First-principles data

PdMgO3 (space group R-3, No. 148) was studied in r2SCAN meta-GGA, where its formation energy per atom equals -1.5 eV atom⁻¹.
GaCd2C (space group P-31m, No. 162) was studied in r2SCAN meta-GGA, where its formation energy per atom equals 0.1 eV atom⁻¹.